Relaxed structures from a DFT study of interstitial H near the interface of HfO2 on GaN(0001)

They can include metastable forms and reference structures, such as a clean host or a free molecule. Learned potentials proposed many of the starting structures, and made any amorphous part.

A periodic cell (Ga75H5Hf36N75O73, charge +1), relaxed in r2SCAN:
264
Lattice="11.4785 0 0 -0.4415 11.47 0 0.3635 -0.1144 23.3649" pbc="T T T"
N 6.712 0.414 0.082
N 8.945 2.594 0.072
N 5.773 3.362 0.074
N 2.561 3.967 0.109
N 10.976 4.717 0.142
N 4.891 6.367 0.102
N 1.827 7.017 0.128
N 10.245 7.868 0.093
N 0.993 10.245 0.104
N 0.565 1.577 0.174
N 6.995 8.629 0.198
N 4.161 9.336 0.206
N 8.01 5.627 0.261
N 9.323 10.919 0.324
N 3.665 0.966 0.366
Ga 4.367 4.557 0.718
Ga 0.551 8.423 0.701
Ga 8.81 9.072 0.722
Ga 8.477 0.836 0.78
Ga 10.732 2.901 0.815
Ga 7.54 3.78 0.778
Ga 1.258 5.256 0.798
Ga 9.834 6.103 0.822
Ga 5.836 10.072 0.84
Ga 2.794 10.584 0.764
Ga 5.387 1.614 0.877
Ga 2.242 2.189 0.891
Ga 6.628 6.851 0.936
Ga 3.55 7.593 0.88
Ga -0.343 11.375 0.984
N 8.465 0.754 2.747
N 7.572 3.806 2.749
N 4.442 4.564 2.714
N 0.511 8.384 2.702
N 8.879 9.127 2.721
N 5.377 1.531 2.806
N 2.266 2.247 2.826
N 10.675 2.993 2.783
N 1.356 5.309 2.759
N 9.775 6.093 2.776
N 6.662 6.846 2.841
N 3.576 7.61 2.807
N 5.822 9.967 2.793
N 2.727 10.656 2.756
N -0.378 11.405 2.88
Ga 6.71 0.263 3.427
Ga 3.606 0.968 3.405
Ga 8.899 2.525 3.404
Ga 5.794 3.326 3.393
Ga 2.695 4.048 3.398
Ga 11.082 4.792 3.405
Ga 8.017 5.58 3.422
Ga 4.885 6.324 3.421
Ga 1.796 7.097 3.392
Ga 10.222 7.887 3.377
Ga 7.127 8.657 3.405
Ga 4.054 9.408 3.4
Ga 0.98 10.131 3.422
Ga 9.305 10.904 3.407
Ga 0.503 1.737 3.458
N 5.803 3.3 5.349
N 6.701 0.229 5.371
N 3.601 0.98 5.358
N 0.498 1.748 5.399
N 8.897 2.516 5.369
N 2.707 4.052 5.359
N 11.091 4.806 5.372
N 8.009 5.583 5.377
N 4.908 6.344 5.37
N 1.814 7.103 5.357
N 10.215 7.877 5.351
N 7.128 8.639 5.364
N 4.045 9.395 5.36
N 0.953 10.151 5.378
N 9.323 10.918 5.364
Ga 8.461 0.727 6.012
Ga 5.371 1.502 5.968
Ga 2.276 2.257 5.979
Ga 10.658 3.026 6.02
Ga 7.573 3.793 5.988
Ga 4.475 4.563 5.988
Ga 1.38 5.322 5.993
Ga 9.778 6.096 5.998
Ga 6.674 6.862 5.998
Ga 3.581 7.619 5.994
Ga 0.496 8.373 6.006
Ga 8.887 9.142 6.012
Ga 5.806 9.912 5.997
Ga 2.722 10.666 5.994
Ga 11.092 11.425 5.994
N 5.382 1.485 7.912
N 2.278 2.258 7.929
N 7.583 3.785 7.944
N 4.491 4.562 7.937
N 2.716 10.669 7.945
N 11.531 -0.029 7.954
N 8.465 0.712 7.97
N 10.668 3.027 7.996
N 1.388 5.325 7.963
N 9.774 6.091 7.971
N 6.67 6.867 7.965
N 3.579 7.618 7.962
N 0.49 8.376 7.968
N 8.886 9.149 7.975
N 5.8 9.903 7.951
Ga 3.618 0.992 8.539
Ga 5.806 3.263 8.534
Ga 2.729 4.037 8.539
Ga 6.688 0.207 8.585
Ga 0.532 1.737 8.591
Ga 8.89 2.493 8.578
Ga 11.105 4.823 8.593
Ga 7.99 5.582 8.558
Ga 4.902 6.347 8.594
Ga 1.819 7.112 8.597
Ga 10.199 7.883 8.61
Ga 7.121 8.653 8.629
Ga 4.041 9.402 8.592
Ga 0.941 10.175 8.56
Ga 9.348 10.917 8.639
N 6.696 0.194 10.536
N 3.641 1.004 10.468
N 5.817 3.246 10.466
N 2.762 4.028 10.481
N 7.972 5.579 10.522
N 0.932 10.19 10.5
N 0.562 1.75 10.577
N 8.891 2.471 10.558
N 11.117 4.831 10.604
N 4.877 6.346 10.574
N 1.796 7.112 10.588
N 10.19 7.882 10.583
N 7.11 8.667 10.589
N 4.025 9.411 10.553
N 9.369 10.915 10.617
Ga 2.366 2.261 11.131
Ga 10.671 3.01 11.062
Ga 7.549 3.77 11.059
Ga 4.523 4.514 11.116
Ga 1.469 5.275 11.118
Ga 9.727 6.107 11.11
Ga 6.66 6.885 11.148
Ga 0.473 8.444 11.118
Ga 2.703 10.714 11.087
Ga 8.435 0.659 11.173
Ga 5.394 1.483 11.17
Ga 3.562 7.653 11.191
Ga 11.574 -0.035 11.255
Ga 8.869 9.145 11.337
Ga 5.764 9.933 11.266
O 10.585 2.887 12.937
O 7.516 3.669 12.936
O 4.783 4.191 12.946
O 2.016 5.261 12.943
H 8.883 9.106 12.897
O 2.482 11.035 12.868
O 5.372 1.258 12.977
O 2.496 2.403 13.032
O 9.486 5.887 13.008
O 6.507 6.866 13.01
O 0.612 8.626 12.997
O 0.303 0.087 13.129
O 8.311 0.599 13.104
H 10.012 5.075 13.123
O 3.395 7.865 13.081
O 5.646 9.905 13.13
Hf 8.806 2.451 13.929
Hf 1.54 7.058 13.892
Hf 0.673 1.931 13.984
Hf 6.395 5.057 14.095
Hf 3.906 0.831 14.172
Hf 5.16 8.022 14.183
Hf 3.297 4.321 14.318
Hf 1.217 10.202 14.345
O 4.688 6.029 14.583
Hf 6.858 11.085 14.629
O 11.412 6.026 14.714
O 6.819 9.008 14.99
O 9.011 4.098 15.075
O 1.85 0.811 15.156
O 1.449 3.419 15.2
Hf 9.419 6.216 15.178
O 3.066 10.464 15.176
O 10.452 1.821 15.355
O 2.411 5.902 15.422
O 7.74 1.719 15.533
O 3.954 2.542 15.452
O 7.427 6.293 15.547
O 1.47 8.284 15.477
O 5.554 0.395 15.555
O 6.027 4.091 15.803
O 11.319 10.146 15.815
O 8.537 10.749 15.868
O 4.302 8.384 16.094
Hf 0.692 4.959 16.343
O 9.674 7.959 16.257
Hf 10.717 0.181 16.678
Hf 5.99 2.22 16.725
Hf 7.82 8.904 16.691
Hf 9.346 3.123 16.931
O 9.949 5.316 16.889
Hf 4.177 10.393 16.864
Hf 2.984 7.137 16.988
Hf 2.518 2.217 17.052
O 6.223 10.189 17.145
Hf 0.017 8.604 17.224
O 4.641 5.856 17.295
O 2.401 4.347 17.377
Hf 6.659 5.458 17.446
O 0.828 1.23 17.549
O 0.736 6.612 17.507
O 7.528 3.454 17.611
O 11.333 3.639 17.63
O 3.547 0.526 17.709
O 6.91 7.504 17.891
O 2.064 8.931 17.855
O 9.787 1.429 18.041
O 4.418 2.848 18.101
O 10.636 10.217 18.213
O 6.112 0.939 18.365
O 8.19 9.606 18.68
Hf 3.804 4.748 18.81
O 8.413 5.799 18.849
Hf 10.387 5.616 18.916
O 4.423 9.843 18.852
O 3.073 6.745 19.05
O 10.443 7.657 19.116
Hf 11.526 2.272 19.21
Hf 6.368 10.593 19.185
O 2.135 2.704 19.321
O 5.847 4.872 19.258
Hf 4.303 1.169 19.641
O 10.042 3.702 19.661
Hf 7.901 7.599 19.721
Hf 2.853 8.941 19.721
Hf 9.634 10.505 19.967
O 11.392 0.585 20.327
O 8.345 0.188 20.448
O 6.427 8.927 20.439
O 2.342 10.736 20.358
O 5.523 2.527 20.696
O 1.366 5.121 20.677
O 5.691 0.075 20.754
O 1.34 7.907 20.834
O 3.89 4.718 20.963
O 9.032 8.755 20.997
O 10.075 5.902 21.076
O 3.99 7.922 21.122
Hf 6.138 4.429 21.18
O 6.891 6.47 21.176
O 11.157 9.882 21.248
O 2.949 1.501 21.344
O 11.674 2.873 21.297
O 7.91 3.433 21.278
Hf 10.834 7.851 21.305
Hf 2.137 3.357 21.444
Hf 2.617 6.449 21.42
Hf 7.073 1.361 21.513
Hf 1.439 -0.046 21.632
Hf 9.974 3.918 21.695
Hf 5.771 8.029 22.067
H 8.268 5.755 22.636
H 3.99 0.954 22.713
H 9.792 10.806 22.678

A periodic cell (Ga75H5Hf36N75O73, charge -1), relaxed in r2SCAN:
264
Lattice="11.4785 0 0 -0.4415 11.47 0 0.3635 -0.1144 23.3649" pbc="T T T"
N 6.702 0.409 0.073
N 8.93 2.591 0.072
N 5.759 3.368 0.069
N 2.549 3.965 0.101
N 10.962 4.716 0.136
N 4.881 6.363 0.101
N 1.818 7.014 0.115
N 10.234 7.863 0.094
N 0.982 10.243 0.1
N 0.555 1.577 0.167
N 6.98 8.622 0.202
N 4.149 9.336 0.198
N 7.993 5.625 0.26
N 9.311 10.917 0.306
N 3.656 0.966 0.362
Ga 4.351 4.557 0.714
Ga 0.543 8.418 0.692
Ga 8.796 9.069 0.707
Ga 8.465 0.834 0.776
Ga 10.716 2.901 0.806
Ga 7.527 3.778 0.774
Ga 1.245 5.254 0.786
Ga 9.817 6.098 0.817
Ga 5.818 10.067 0.834
Ga 2.785 10.585 0.76
Ga 5.377 1.618 0.866
Ga 2.231 2.191 0.885
Ga 6.612 6.846 0.939
Ga 3.539 7.595 0.866
Ga -0.357 11.376 0.971
N 8.442 0.755 2.739
N 7.546 3.809 2.743
N 4.418 4.567 2.707
N 1.335 5.311 2.745
N 0.493 8.386 2.688
N 8.856 9.132 2.706
N 2.708 10.663 2.749
N 5.355 1.538 2.798
N 2.247 2.251 2.817
N 10.653 2.993 2.774
N 9.75 6.094 2.767
N 6.638 6.849 2.84
N 3.557 7.613 2.796
N 5.802 9.971 2.787
N 11.079 11.408 2.864
Ga 6.685 0.269 3.425
Ga 3.584 0.976 3.41
Ga 8.873 2.53 3.398
Ga 5.767 3.332 3.398
Ga 2.672 4.052 3.397
Ga 11.062 4.795 3.398
Ga 7.992 5.58 3.422
Ga 4.86 6.324 3.424
Ga 1.777 7.099 3.387
Ga 10.201 7.892 3.364
Ga 7.106 8.66 3.403
Ga 4.032 9.411 3.397
Ga 0.959 10.134 3.413
Ga 9.284 10.907 3.4
Ga 0.485 1.74 3.453
N 2.677 4.06 5.347
N 1.789 7.11 5.342
N 10.187 7.889 5.326
N 9.296 10.926 5.349
N 6.668 0.241 5.364
N 3.57 0.994 5.361
N 0.478 1.753 5.386
N 8.857 2.525 5.354
N 5.763 3.315 5.351
N 11.061 4.814 5.353
N 7.973 5.587 5.369
N 4.877 6.343 5.365
N 7.099 8.644 5.357
N 4.017 9.403 5.351
N 0.927 10.158 5.359
Ga 8.432 0.735 6.005
Ga 5.339 1.518 5.98
Ga 2.246 2.281 6.005
Ga 10.626 3.029 6
Ga 7.531 3.8 6
Ga 4.428 4.571 6.019
Ga 1.353 5.328 5.997
Ga 9.745 6.108 5.981
Ga 6.638 6.867 6.006
Ga 3.557 7.624 5.998
Ga 0.469 8.38 5.997
Ga 8.862 9.149 6.008
Ga 5.777 9.92 5.995
Ga 2.691 10.675 5.995
Ga 11.068 11.431 5.991
N 11.505 -0.026 7.938
N 5.344 1.51 7.918
N 10.626 3.02 7.945
N 1.343 5.339 7.94
N 9.727 6.115 7.929
N 3.563 7.626 7.946
N 0.459 8.387 7.939
N 5.771 9.919 7.939
N 2.68 10.681 7.938
N 8.431 0.719 7.952
N 2.243 2.298 7.951
N 7.524 3.795 7.953
N 4.418 4.577 7.962
N 6.625 6.875 7.964
N 8.856 9.16 7.961
Ga 3.575 1.009 8.543
Ga 6.653 0.227 8.577
Ga 0.491 1.746 8.586
Ga 8.856 2.504 8.563
Ga 5.731 3.294 8.584
Ga 11.053 4.827 8.557
Ga 7.959 5.599 8.553
Ga 4.859 6.345 8.638
Ga 1.792 7.119 8.598
Ga 10.178 7.893 8.605
Ga 7.091 8.662 8.622
Ga 4.01 9.41 8.588
Ga 0.905 10.172 8.573
Ga 9.322 10.928 8.633
Ga 2.655 4.091 8.661
N 6.662 0.223 10.518
N 3.594 1.017 10.462
N 8.841 2.473 10.524
N 5.709 3.3 10.516
N 10.969 4.809 10.475
N 7.92 5.596 10.51
N 1.803 7.165 10.517
N 4.015 9.44 10.537
N 0.892 10.19 10.506
N 0.509 1.75 10.553
N 2.622 4.122 10.61
N 4.844 6.351 10.615
N 10.168 7.893 10.562
N 7.086 8.679 10.574
N 9.341 10.93 10.601
Ga 10.628 3.03 11.038
Ga 7.488 3.777 11.012
Ga 8.407 0.677 11.145
Ga 2.31 2.3 11.109
Ga 9.682 6.102 11.084
Ga 6.625 6.895 11.14
Ga 2.664 10.718 11.072
Ga 5.346 1.508 11.162
Ga 3.532 7.676 11.175
Ga 0.473 8.41 11.152
Ga 5.748 9.96 11.242
Ga 11.55 -0.028 11.272
Ga 4.381 4.571 11.342
Ga 8.856 9.152 11.316
Ga 1.188 5.424 11.422
O 10.635 2.803 12.914
O 7.655 3.703 12.859
H 8.862 9.178 12.875
O 2.537 10.909 12.88
O 5.38 1.238 12.963
O 2.519 2.178 12.983
H 10.639 5.902 13.036
O 9.659 6.109 13.011
O 6.6 6.862 13.01
O 0.722 8.558 13.01
O 0.335 0.052 13.143
O 8.329 0.636 13.081
O 5.048 4.194 13.104
O 3.477 7.894 13.074
O 5.726 9.942 13.106
O 2.76 5.236 13.179
Hf 1.67 6.84 13.795
Hf 8.876 2.463 13.89
Hf 0.773 1.929 13.967
Hf 3.9 0.786 14.126
Hf 6.644 5.072 14.096
Hf 5.21 8.053 14.164
Hf 1.256 10.082 14.332
Hf 6.912 11.083 14.595
Hf 3.737 4.453 14.705
O 4.927 6.155 14.724
O 0.02 5.912 14.769
O 8.806 4.153 15.032
O 6.868 9.013 14.969
O 1.852 0.778 15.199
O 1.565 3.366 15.233
Hf 9.512 6.179 15.159
O 3.087 10.453 15.21
O 10.443 1.887 15.376
O 5.618 0.346 15.524
O 7.765 1.73 15.523
O 4.05 2.404 15.533
O 1.467 8.215 15.502
O 2.479 5.928 15.555
O 7.525 6.356 15.646
O 5.914 4.105 15.748
O 11.316 10.117 15.776
O 8.565 10.722 15.867
O 4.344 8.424 16.114
O 9.713 7.915 16.265
Hf 0.777 4.89 16.367
Hf 10.745 0.168 16.637
Hf 5.993 2.188 16.683
Hf 7.832 8.833 16.67
Hf 9.332 3.096 16.898
O 9.965 5.196 16.859
Hf 4.24 10.427 16.859
Hf 2.515 2.139 17.026
Hf 3.01 7.233 16.994
Hf 0.035 8.58 17.163
O 6.278 10.14 17.156
O 4.638 5.847 17.305
O 2.485 4.244 17.365
Hf 6.671 5.477 17.439
O 0.829 1.17 17.578
O 7.492 3.459 17.553
O 11.383 3.579 17.621
O 0.643 6.539 17.593
O 3.534 0.471 17.749
O 6.886 7.505 17.943
O 2.019 8.908 17.901
O 9.784 1.417 18.021
O 4.44 2.804 18.145
O 10.647 10.198 18.176
O 6.083 0.862 18.308
O 8.219 9.557 18.68
Hf 3.829 4.735 18.803
O 8.427 5.789 18.796
O 4.441 9.775 18.836
Hf 10.418 5.617 18.867
O 3.075 6.727 19.064
Hf 11.515 2.249 19.197
O 10.342 7.649 19.163
Hf 6.389 10.539 19.174
O 2.114 2.678 19.347
O 5.865 4.862 19.26
Hf 4.313 1.163 19.624
O 10.051 3.711 19.634
Hf 7.962 7.577 19.717
Hf 2.86 8.933 19.734
Hf 9.66 10.468 19.938
O 11.388 0.565 20.333
O 8.361 0.166 20.422
O 6.456 8.905 20.447
O 2.364 10.723 20.376
O 5.71 0.054 20.729
O 5.555 2.503 20.689
O 1.353 5.105 20.683
O 1.335 7.879 20.83
O 3.894 4.693 20.958
O 9.034 8.771 21.045
O 10.061 5.889 21.072
O 3.995 7.908 21.133
Hf 6.143 4.409 21.176
O 6.914 6.447 21.181
O 11.192 9.855 21.216
O 11.653 2.856 21.295
O 7.92 3.415 21.269
Hf 10.828 7.834 21.306
O 2.96 1.486 21.351
Hf 2.119 3.333 21.424
Hf 2.619 6.427 21.401
Hf 7.089 1.327 21.491
Hf 1.439 -0.057 21.621
Hf 9.967 3.92 21.667
Hf 5.786 8.005 22.052
H 8.248 5.751 22.635
H 3.972 0.957 22.709
H 9.766 10.811 22.659

A periodic cell (Ga75H5Hf36N75O73, net moment 1 μB), relaxed in r2SCAN:
264
Lattice="11.4785 0 0 -0.4415 11.47 0 0.3635 -0.1144 23.3649" pbc="T T T"
N 6.705 0.404 0.076
N 8.933 2.587 0.056
N 5.768 3.354 0.065
N 2.554 3.96 0.108
N 10.968 4.714 0.128
N 4.886 6.36 0.106
N 1.825 7.011 0.126
N 10.24 7.862 0.098
N 0.988 10.238 0.108
N 0.556 1.569 0.164
N 6.99 8.623 0.209
N 4.156 9.33 0.216
N 8 5.625 0.259
N 9.316 10.909 0.321
N 3.66 0.957 0.363
Ga 4.361 4.549 0.714
Ga 0.548 8.415 0.699
Ga 8.805 9.063 0.726
Ga 8.471 0.829 0.771
Ga 10.717 2.897 0.793
Ga 7.536 3.773 0.765
Ga 1.251 5.251 0.789
Ga 9.826 6.095 0.816
Ga 5.831 10.066 0.847
Ga 2.788 10.576 0.768
Ga 5.383 1.607 0.871
Ga 2.236 2.182 0.881
Ga 6.62 6.845 0.941
Ga 3.545 7.584 0.881
Ga -0.351 11.365 0.98
N 8.456 0.742 2.739
N 7.562 3.8 2.737
N 4.436 4.557 2.711
N 0.504 8.375 2.7
N 8.871 9.118 2.724
N 5.369 1.524 2.802
N 2.261 2.237 2.814
N 10.666 2.983 2.768
N 1.348 5.302 2.751
N 9.765 6.086 2.77
N 6.653 6.84 2.845
N 3.568 7.601 2.81
N 5.816 9.958 2.8
N 2.718 10.648 2.76
N -0.386 11.392 2.874
Ga 6.703 0.256 3.428
Ga 3.598 0.96 3.406
Ga 0.497 1.726 3.442
Ga 8.885 2.517 3.388
Ga 5.786 3.319 3.392
Ga 2.687 4.038 3.389
Ga 11.073 4.784 3.393
Ga 8.008 5.57 3.419
Ga 4.877 6.316 3.428
Ga 1.786 7.09 3.393
Ga 10.216 7.879 3.378
Ga 7.121 8.648 3.416
Ga 4.046 9.398 3.405
Ga 0.97 10.119 3.427
Ga 9.297 10.895 3.41
N 8.874 2.506 5.346
N 5.793 3.295 5.347
N 2.698 4.042 5.346
N 10.208 7.87 5.349
N 6.691 0.222 5.37
N 3.592 0.97 5.359
N 0.497 1.73 5.377
N 11.08 4.797 5.356
N 7.998 5.575 5.37
N 4.899 6.337 5.377
N 1.801 7.098 5.356
N 7.124 8.63 5.375
N 4.036 9.385 5.364
N 0.942 10.134 5.382
N 9.314 10.907 5.366
Ga 8.452 0.72 6.012
Ga 5.362 1.496 5.97
Ga 2.265 2.253 5.98
Ga 10.644 3.004 5.972
Ga 7.563 3.789 5.994
Ga 4.46 4.554 5.993
Ga 1.372 5.312 5.982
Ga 9.767 6.089 5.99
Ga 6.669 6.851 6.014
Ga 3.567 7.61 6.004
Ga 0.481 8.358 6.029
Ga 8.886 9.13 6.032
Ga 5.797 9.904 6.002
Ga 2.71 10.655 5.998
Ga 11.085 11.415 5.997
N 5.372 1.484 7.911
N 2.265 2.258 7.929
N 10.646 2.973 7.916
N 7.573 3.788 7.95
N 4.47 4.555 7.937
N 1.382 5.313 7.944
N 2.7 10.656 7.946
N 8.454 0.704 7.967
N 9.762 6.083 7.953
N 6.667 6.857 7.98
N 3.559 7.609 7.969
N 0.469 8.354 7.997
N 8.891 9.133 7.996
N 5.79 9.9 7.951
N 11.086 11.428 7.953
Ga 3.604 0.983 8.53
Ga 5.791 3.267 8.538
Ga 11.081 4.767 8.547
Ga 6.68 0.207 8.587
Ga 0.512 1.734 8.586
Ga 8.887 2.49 8.571
Ga 2.709 4.037 8.565
Ga 8.005 5.581 8.597
Ga 4.888 6.338 8.595
Ga 1.799 7.086 8.623
Ga 7.115 8.654 8.634
Ga 4.032 9.394 8.597
Ga 0.925 10.158 8.577
Ga 9.344 10.915 8.647
Ga 10.182 7.841 8.675
N 6.698 0.215 10.535
N 3.628 0.991 10.452
N 8.904 2.506 10.54
N 5.797 3.261 10.466
N 2.746 4.035 10.514
N 0.911 10.183 10.517
N 0.537 1.783 10.56
N 7.979 5.592 10.559
N 4.859 6.35 10.56
N 1.785 7.098 10.615
N 7.103 8.691 10.587
N 4.025 9.414 10.553
N 9.366 10.941 10.619
N 10.157 7.854 10.656
Ga 2.351 2.246 11.118
Ga 10.672 3.074 11.106
Ga 7.54 3.775 11.052
Ga 6.638 6.91 11.126
Ga 2.69 10.705 11.086
Ga 8.439 0.691 11.185
Ga 5.378 1.494 11.15
Ga 4.521 4.532 11.169
Ga 3.56 7.659 11.198
Ga 0.45 8.431 11.156
Ga 11.566 -0.014 11.279
Ga 1.532 5.287 11.281
Ga 5.762 9.956 11.278
Ga 8.855 9.178 11.357
Ga 9.604 6.174 11.478
N 11.129 4.919 11.681
H 11.129 4.814 12.703
O 10.55 2.596 12.94
O 7.55 3.658 12.915
H 8.835 9.246 12.909
O 2.518 10.963 12.878
O 5.336 1.315 12.952
O 2.483 2.27 12.992
O 4.905 4.3 12.986
O 2.287 5.291 13.036
O 6.349 6.958 12.958
O 0.611 8.587 13.03
O 8.27 0.606 13.112
O 3.38 7.906 13.085
O 5.637 9.966 13.14
O 0.349 0.04 13.15
O 8.934 6.218 13.22
Hf 1.588 7.03 13.914
Hf 0.723 1.917 14.002
Hf 8.799 2.442 13.951
Hf 3.901 0.821 14.141
Hf 6.628 5.197 14.053
Hf 5.118 8.094 14.194
Hf 1.223 10.176 14.356
Hf 3.599 4.437 14.506
O 11.438 5.938 14.627
O 4.816 6.123 14.68
Hf 6.883 11.074 14.658
O 6.82 8.997 14.977
O 8.903 4.119 15.077
Hf 9.461 6.204 15.115
O 1.868 0.792 15.191
O 1.532 3.414 15.177
O 3.08 10.449 15.185
O 10.444 1.859 15.419
O 5.561 0.396 15.528
O 3.998 2.505 15.484
O 2.454 5.943 15.478
O 1.465 8.266 15.507
O 7.747 1.69 15.567
O 5.967 4.121 15.676
O 7.466 6.366 15.663
O 11.328 10.151 15.832
O 8.554 10.7 15.88
O 4.29 8.412 16.152
Hf 0.728 4.915 16.319
O 9.697 7.94 16.283
Hf 10.699 0.173 16.685
Hf 5.975 2.244 16.669
Hf 7.806 8.817 16.674
Hf 9.354 3.133 16.94
O 10.017 5.221 16.877
Hf 4.203 10.431 16.861
Hf 2.493 2.194 17.038
Hf 2.974 7.176 17.033
O 6.252 10.186 17.12
Hf 0.001 8.604 17.234
O 4.618 5.84 17.306
O 2.435 4.322 17.357
Hf 6.638 5.483 17.426
O 0.704 6.575 17.516
O 0.84 1.157 17.582
O 7.487 3.493 17.553
O 11.431 3.543 17.568
O 3.531 0.519 17.721
O 6.827 7.524 17.949
O 2.019 8.914 17.91
O 9.784 1.43 18.067
O 4.431 2.844 18.103
O 10.621 10.217 18.221
O 6.081 0.91 18.319
O 8.19 9.572 18.675
Hf 3.803 4.728 18.813
O 8.44 5.855 18.782
O 4.429 9.824 18.841
Hf 10.423 5.667 18.864
O 3.069 6.731 19.084
O 10.478 7.69 19.131
Hf 11.526 2.256 19.19
Hf 6.373 10.581 19.16
O 2.148 2.706 19.323
O 5.847 4.884 19.267
Hf 4.308 1.183 19.615
O 10.065 3.74 19.588
Hf 7.891 7.601 19.727
Hf 2.858 8.956 19.742
Hf 9.631 10.494 19.965
O 11.39 0.578 20.336
O 8.341 0.185 20.43
O 2.346 10.743 20.371
O 6.428 8.948 20.464
O 5.695 0.08 20.732
O 5.538 2.527 20.681
O 1.357 5.122 20.679
O 1.345 7.913 20.855
O 3.886 4.702 20.971
O 9.03 8.751 21.006
O 10.064 5.91 21.056
O 3.993 7.925 21.136
Hf 6.134 4.428 21.175
O 6.89 6.47 21.181
O 2.946 1.504 21.349
O 11.656 2.875 21.273
O 7.92 3.439 21.255
Hf 10.836 7.852 21.308
O 11.153 9.88 21.258
Hf 2.126 3.352 21.436
Hf 2.62 6.444 21.408
Hf 7.072 1.351 21.5
Hf 1.431 -0.041 21.632
Hf 9.969 3.934 21.641
Hf 5.772 8.031 22.071
H 8.259 5.755 22.634
H 3.984 0.941 22.709
H 9.789 10.788 22.675
